Computed values

In<sub>4</sub>GaAs<sub>3</sub>Sb<sub>2</sub> [Cm], neutral Sb-site vacancy (next to 1 Ga and 3 In), 30-atom cell, from the pure elements by HSE06 (remark: doubtful: it includes the strain energy of another functional's geometry) -> E<sub>f</sub> 2.1 eV